First-principles data

Q: What does r2SCAN+rVV10 give for oxygen-deficient Y-doped rutile TiO₂ (2 Ti-site Y and 1 O vacancy in 8 f.u.) (most energetically favorable configuration examined, (101) film epitaxially constrained to the MoO₂ lattice, symmetry P1, ideal rutile parent-cell axes) (remark: not checked against measurements; the film keeps a shear from its dopants' order)?
A: The lattice parameter a is 4.668 Å, the b-axis length is 4.857 Å and the lattice constant c is 3.133 Å.

Q: What does DFT-HSE06 give for a vacancy of B next to interstitial H in BN [F-43m] (charge 0, spin 1, about C3v symmetry, nucleus: N with 4 B at 1.56 to 1.58 Å, 2.45 Å from the atom with the most spin, mean of 3 alike)?
A: The isotropic ¹⁴N hfcc is 2.67 MHz, the ¹⁴N anisotropic hyperfine constant b (A∥ = a + 2b) is 1.09 MHz, the e²Qq/h (¹⁴N) is 0.14 MHz, the asymmetry parameter of the electric-field-gradient (EFG) tensor is 0.26, the local spin population from Voronoi analysis is 0.033 electrons and the s-projected spin magnetization within the atom's PAW sphere is 0.002 electrons.

Q: What does DFT-r2SCAN give for ZnS (zinc sulfide) [P6₃mc] (wurtzite, uniaxial tension along [21̄1̄0], all other stress components relaxed)?
A: The stored elastic energy at 15% elongation is 100.5 meV atom⁻¹, the stored elastic energy at 17.5% elongation is 129.0 meV atom⁻¹, the stored elastic energy at 20% elongation is 158.6 meV atom⁻¹, the stored elastic energy at 22.5% elongation is 188.5 meV atom⁻¹, the stored elastic energy at 25% elongation is 218.4 meV atom⁻¹ and the stored elastic energy at 27.5% elongation is 247.7 meV atom⁻¹.

Q: What does r2SCAN+rVV10 give for a freestanding anatase (I41/amd) TiO₂ (101) slab with 6 cation layers (1 La_Ti and 1 H_i in a bare 2×1 cell of 39 Å², dopants in the first cation layer) (remark: not checked against measurements)?
A: The site-averaged lanthanum effective coordination number is 4.8, the average bond length d_avg at the La site is 2.306 Å, the average Bader charge of La is 2.19 e, the minimum La–H distance is 2.88 Å and the mean bond-vector change far from the dopant atoms is 0.01 Å.

Task: estimate the DFT-HSE06 result for a vacancy on the C site near the interface of SiO₂ on the polar faces of 4H-polytype SiC, model 3 (in 4H-SiC, 3.8 Å from Si-face SiO₂/4H-SiC(0001) interface 1, site coordinated by 4 Si) (remark: one site in one model; this method missed its lab check).
Answer: vertical charge transition level (charge +1 to 0) above the valence-band maximum of 4H-SiC 2.07 eV, energy gained by relaxing the defect in charge state 0 from the geometry of charge state +1 0.65 eV, vertical charge transition level (charge 0 to +1) above the valence-band maximum of 4H-SiC 0.70 eV, energy gained by relaxing the defect in charge state +1 from the geometry of charge state 0 0.72 eV and ΔQ (+1/0) 2.3 amu^½ Å

Task: estimate the HSE06 on r2SCAN geometries result for an O atom (bonded to 2 Ga and 1 Zn; 3.84 Å from the defect) at an O vacancy holding one H (charge -1; as H on metal; the missing O was bonded to 2 Ga and 1 Zn; nearest metals Ga at 1.2 Å, Ga at 1.7 Å, Zn at 2.7 Å, Ga at 3.5 Å and Zn at 3.6 Å) in amorphous Ga-Zn-O with Ga:Zn = 1:1 (remark: such values missed their lab check; a learned potential made the glass; metals trap two of the electrons).
Answer: C_Q(¹⁷O) 5.60 MHz

Task: estimate the PBEsol ΔSCF on r2SCAN+rVV10 geometries result for an O atom (bonded to N, and to 2 Hf of the surface) of intact adsorbed N2O on bare monoclinic-phase HfO₂ (001) substrate (θ = 0.95 nm⁻²) (remark: its lab check passed, but had no case like this; the surface is metastable, as it has a lower form).
Answer: O 1s binding energy (referenced to the vacuum level of the adsorbate-free surface, calibrated to one measured line) 538.17 eV and oxygen 1s core-electron binding energy shift (ΔCEBE) from the same level in the substrate 1.98 eV

Q: What does HSE06 ΔSCF on r2SCAN geometries give for Ca on Zr's site next to Ta on Zr's site in monoclinic ZrO2 [P21/c] (charge -1, atom: Ta with 7 O at 1.86 to 2.26 Å, part of the defect) (remark: such values missed their lab check, which had only other elements; the frozen core may make Ta's shifts 10 to 20% too large)?
A: The Ta 4f core-level shift with respect to Ta_Zr in the +1 charge state is -0.49 eV.

Q: What does r2SCAN+rVV10//rev-vdW-DF2 give for the decomposition of surface-bound SiH₂Cl₂ to surface-bound SiH₂Cl and Cl on Si-terminated CoSi₂(111) bearing an EtCp precoverage of 3.4 per nm² (surface cell area 1.49 nm²) (remark: not checked against measurements; the layer rearranges into a lower form than its reference; the layer has a lower arrangement that the search missed)?
A: The ΔE of reaction with adsorbates at infinite separation is 0.31 eV.

Task: estimate the RPBE + harmonic transition-state theory on rescaled r2SCAN geometries and vibrations result for interstitial C diffusion in Co-Ti compound CoTi [Pm3̄m] (CH₄ and H₂ partial pressures of 1 bar each, dilute-solution approximation, compound formation neglected) (remark: not checked against measurements; run without spin, though r2SCAN and PBEsol would make the crystal ferromagnetic; the whole cell distorts at a saddle, so it may depend much on the cell's size; reaching this path from the most stable site may cost more; beyond the dilute limit, so only a formal value).
Answer: log10 P (permeability in atoms/m/s, T = 100 °C) 1.6, log10 P (permeability in atoms/m/s, T = 400 °C) 13.7 and log10 P (permeability in atoms/m/s, T = 800 °C) 19.6

Q: What does RPBE on rescaled r2SCAN geometries give for phosphorus trapped by the nickel vacancy in Ni-Al compound Ni₂Al₃ [P3̄m1] (P coordinated by 8 Al and 3 Ni, vacancy formation energy included, P referenced to P2 gas and removed Ni to elemental Ni) (remark: not checked against measurements)?
A: The heat of solution without zero-point correction is 1.31 eV and the ZPE-corrected solution energy (ZPE from r2SCAN) is 1.32 eV.

Q: What does DFT-r2SCAN give for Ni on Ga's site at the Ga core of the perfect 60° dislocation in GaAs [F-43m] (Burgers vector 1/2⟨110⟩, line along ⟨110⟩, glide plane (111), core structure: glide set, with a 5/7 ring and a single period, one defect per 16.0 Å of line) (remark: this method missed its lab check in Si; includes the potential of a charged line, which depends on the cell)?
A: The segregation energy to the dislocation for charge state -1, sign chosen so that positive means attraction is 0.56 eV.

Q: What does DFT-r2SCAN give for Mg on Si's site next to P on Si's site in 4H-SiC [P63mc] (4H polytype, charge +1, C1 symmetry, atom: the defect's P, with 4 C as neighbours)?
A: The Einstein frequency along the stiffest axis (all other atoms fixed) is 561 1/cm, the middle principal Einstein frequency of the atom with the rest of the lattice held fixed is 509 1/cm and the Einstein-oscillator wavenumber ν̃_E for one atom vibrating along its axis of smallest force constant in an otherwise rigid lattice is 503 1/cm.

Task: estimate the r2SCAN on r2SCAN+rVV10 geometries result for reacted SOCl2 (split into S (on Si and Ti), O (on Si and Ti) and 2 × Cl (on Ti)) on clean C54 TiSi₂(001) surface (θ = 0.64 nm⁻²) (remark: the thin slab distorts; the surface is metastable, as it has a lower form; other products may be lower).
Answer: work function with the adsorbate present 4.63 eV

Task: estimate the DFT-r2SCAN result for potassium interstitial in amorphous TaN (optimized from starting points in the largest free-volume pockets, avg. over sites) (remark: this method missed its lab check; a learned potential made the glass; the glass settled further at some sites; an estimate, as the glass settled further at some sites; other atoms move most in some hops; single hops understate the barrier to diffusion).
Answer: solution energy at the saddle point of the lowest-barrier hop, relative to bulk K 5.14 eV

Task: estimate the DFT-r2SCAN result for C at the Σ19 (116) symmetric tilt grain boundary about [11̄0] in bcc W (energetically preferred site, 0.62 nm² of boundary area per solute atom).
Answer: closest C-W separation at the solute atom 2.17 Å, C solute charge from Bader analysis -1.62 e and V_Voronoi of the C solute 10.8 Å3